Calculated properties

formula & symmetry & case & theory & result \\
\hline
HfIr2 & Cmmm & - & PBEsol+SOC & electronic density of states near the Fermi level (within about 0.2 eV) 0.642 states/eV per atom \\
Ti$_{2}$MoAlN$_{2}$ & Imm2 & under an applied pressure of 12 GPa & r2SCAN & electronic density of states near the Fermi level (within about 0.2 eV) 0.607 states/eV per atom \\
Ti$_{3}$Si & Pmmn & - & mBEEF & electronic density of states near the Fermi level (within about 0.2 eV) 0.707 states/eV per atom \\
CrRh$_{4}$ & I4/m & - & rev-vdW-DF2 & electronic density of states near the Fermi level (within about 0.2 eV) 1.133 states/eV per atom; spin polarization near E$_{F}$ 17.32 %; highest spin moment of any atom 1.902 μ_B \\
HfZrPtTe6 & P3m1 & - & LDA & electronic density of states near the Fermi level (within about 0.2 eV) 0.318 states/eV per atom \\
HfNi$_{3}$Zn$_{4}$ & I4/mmm & lattice fixed to that of HfTi$_{3}$Zn$_{4}$ & PBEsol+SOC & electronic density of states near the Fermi level (within about 0.2 eV) 1.176 states/eV per atom; highest spin moment of any atom 0.048 μ_B \\
Ti$_{2}$NbAl$_{5}$ & Pmmm & - & PBEsol & electronic density of states near the Fermi level (within about 0.2 eV) 0.429 states/eV per atom; Hill shear modulus 82.88 GPa; E$_{VRH}$ 203.3 GPa; Poisson's ratio (Hill) 0.226; polycrystalline P-wave velocity 7.418 km s⁻¹; v$_{t}$ (polycrystal) 4.412 km s⁻¹ \\
V$_{5}$RuSi$_{2}$ & P$\bar{4}$m2 & lattice fixed to that of V$_{5}$RuGe$_{2}$ & r2SCAN & electronic density of states near the Fermi level (within about 0.2 eV) 0.504 states/eV per atom \\
HfZrSnN & P$\bar{6}$m2 & - & PBEsol & electronic density of states near the Fermi level (within about 0.2 eV) 0.398 states/eV per atom; Hill shear modulus 80.97 GPa; E$_{VRH}$ 206.9 GPa; elastic stiffness c11 244.2 GPa; elastic stiffness c12 97.51 GPa; elastic stiffness c13 112.8 GPa \\
SrAu$_{2}$Al$_{3}$ & P6/mmm & - & r2SCAN & electronic density of states near the Fermi level (within about 0.2 eV) 0.323 states/eV per atom \\
Ti$_{3}$PtCo$_{2}$ & P4/mmm & - & BLYP & electronic density of states near the Fermi level (within about 0.2 eV) 1.112 states/eV per atom; spin polarization near E$_{F}$ 18.56 %; highest spin moment of any atom 0.442 μ_B \\
VTi2SiC4 & P3m1 & on the lattice of WTi2SiC4 & r²SCAN+rVV10 & electronic density of states near the Fermi level (within about 0.2 eV) 0.413 states/eV per atom \\